Computed values

## clean W(110), reaction Hf(NMe2)4 → Hf(NMe2)3* + NMe2* (Hf(NMe2)4 = tetrakis(dimethylamido)hafnium) at a full inhibitor layer of diethyl disulfide (bound by Et2S2 → 2 C2H5S*; 2.7 per nm²), less one molecule per cell,, simulation cell cross-section 1.48 nm²
rev-vdW-DF2//r2SCAN+rVV10 results
remark: not checked against measurements; an unconfirmed saddle; the inhibitors move aside, over an unknown barrier; the reference layer relaxed to a lower form
ETS − E(separated reactants): -0.09 eV
activation barrier from the adsorbed state: 0.70 eV
change in transition-state energy on inhibition, inhibited minus uninhibited, most favourable site on each surface: 2.92 eV

## Ru(0001) + (2×2)-O_hcp at θ = 1/4, reaction HfCp(NMe2)3 → Hf(NMe2)3* + C5H5* (HfCp(NMe2)3 = (cyclopentadienyl)tris(dimethylamido)hafnium), simulation cell cross-section 1.01 nm²
RPBE//r2SCAN+rVV10 results
remark: r2SCAN+rVV10 missed its lab check on barriers; crowded by its periodic images; from a constrained structure, not a true saddle; the adsorbed molecule has a nearly broken bond
activation barrier from the adsorbed state: 0.67 eV

## a-Si₃N₄ with 4.3 NH₂/nm² and 4.3 NH/nm², reaction N-H* + Ru(EtCp)2 → N-Ru(EtCp)* + EtCpH (Ru(EtCp)2 = bis(ethylcyclopentadienyl)ruthenium) at a full inhibitor layer of 1,2-ethanedithiol (bound by ethanedithiol + NH2* → C2H5S2* + NH3; 3.4 per nm²), less one molecule per cell,, surface cell area 1.16 nm², p = 10 Pa
transition-state theory on r2SCAN+rVV10 results
remark: not checked against measurements; a lower path may exist; an unconfirmed saddle; its edge-sharing tetrahedra may be unusually reactive; one patch of a glass that a learned potential made; the reference layer relaxed to a lower form; the separated products may be too high; the slab has a lower form; with estimated vibrations
log10 of the net rate per site in s⁻¹ at 150 °C, for this reaction in the absence of competing ones: -25.8
log10 of the net rate per site in s⁻¹ at 250 °C, for this reaction in the absence of competing ones: -21.1
log10 of the net rate per site in s⁻¹ at 350 °C, for this reaction in the absence of competing ones: -18.0

## amorphous HfO2 with 6.7 OH per nm², reaction O-H* + HfCl4 → O-HfCl3* + HCl at a full inhibitor layer of phenylphosphonic acid (bound by PhPO3H2 + OH* → PC6H5O3* + H* + H2O; 3.3 per nm²), 1.19 nm² cell
rev-vdW-DF2//r2SCAN+rVV10 results
remark: not checked against measurements; one patch of a glass that a learned potential made
adsorbed-product state energy with respect to the isolated reactants: -0.33 eV
reaction energy including product desorption, relative to the separated reactants: -0.58 eV

## clean TiN(100), reaction Mo(CO)6 → Mo(CO)5* + CO* at a full inhibitor layer of trimethoxy(propyl)silane (bound by Si(nPr)(OMe)3 → SiC5H13O2* + CH3O*; 1.7 per nm²), surface cell area 1.78 nm², p = 10 Pa
transition-state theory on rev-vdW-DF2//r2SCAN+rVV10 results
remark: not checked against measurements; an unconfirmed saddle; with estimated vibrations
log10 of the rate constant from the adsorbed state in s⁻¹ at 250 °C: 4.3

## a-SiO₂ slab with 4.1 surface OH per nm², SiH2I2 adsorbed on a full inhibitor layer of (dimethylamino)trimethylsilane (bound by SiMe3(NMe2) + H* → SiC3H9* + C2H7N; 2.8 per nm²), less one molecule per cell,, simulation cell cross-section 1.45 nm²
transition-state theory on HSE06-D3(BJ)//r2SCAN+rVV10 results
remark: not checked against measurements; one patch of a glass that a learned potential made; the slab has a lower form; with estimated vibrations
log10 of the molecular desorption rate constant in s⁻¹ at 250 °C: 11.5
log10 of the molecular desorption rate constant in s⁻¹ at 400 °C: 12.7

## H–Si(110) (every top-layer Si singly H-terminated), reaction Ru(dmbd)(CO)3 → Ru(dmbd)(CO)2* + CO (Ru(dmbd)(CO)3 = tricarbonyl(2,3-dimethylbutadiene)ruthenium), surface cell area 1.25 nm², p = 10 Pa
transition-state theory on HSE06-D3(BJ)//r2SCAN+rVV10 results
remark: not checked against measurements
log10 of the desorption rate constant of the gaseous product in s⁻¹ at 250 °C: 12.8

## clean Cu(100), tricarbonyl(trimethylenemethane)ruthenium adsorbed on a full inhibitor layer of butanethiol (bound by BuSH → C4H9S* + ½ H2; 5.9 per nm²), less one molecule per cell,, simulation cell cross-section 1.01 nm²
r2SCAN+rVV10 results
remark: the reference layer relaxed to a lower form
minimum interatomic distance between O of the adsorbed molecule and H of the inhibitor layer: 2.58 angstrom
Ru height of the precursor above the pristine layer's top heavy atom: 2.2 angstrom
Bader charge of the adsorbate: -0.02 e

## amorphous RuO₂ film on Ru(0001) bearing 3.8 OH/nm² (model of the native oxide on Ru), reaction O-H* + hexyne → O-(hexyne·H)* (hexyne = 3-hexyne), surface cell area 1.57 nm², p = 10 Pa
transition-state theory on rev-vdW-DF2//r2SCAN+rVV10 results
remark: this method missed its lab check on sticking probabilities; a structure isn't fully relaxed; its electronic state is in doubt; one patch of a glass that a learned potential made; other bonds change too; the path was followed in a higher electronic state; with estimated vibrations
log10 of the rate constant from the adsorbed state in s⁻¹ at 250 °C: 0.4

## (110)-oriented Mo with a (2×1) superstructure of O in threefold hollows (one O per two surface Mo atoms), reaction [C4H9S]* + MoO2Cl2 → Cl* + [C4H9S]MoO2Cl at a full inhibitor layer of butanethiol (bound by BuSH → C4H9S* + ½ H2; 5.0 per nm²), less one molecule per cell,, simulation cell cross-section 1.82 nm²
rev-vdW-DF2//r2SCAN+rVV10 results
remark: not checked against measurements; the reference layer relaxed to a lower form
adsorbed-product state energy with respect to the isolated reactants: -0.59 eV

## amorphous TiO2 with 4.1 OH per nm², carrying the product of O-H* + Ru(acac)3 → O-Ru(acac)2* + Hacac, H2 adsorbed, surface cell area 1.46 nm², p = 10 Pa
transition-state theory on HSE06-D3(BJ)//r2SCAN+rVV10 results
remark: not checked against measurements; one patch of a glass that a learned potential made; the precursor's own reaction is doubtful
log10 of the equilibrium site occupancy (fraction of sites) by the intact molecule at 250 °C, neglecting reactions: -8.3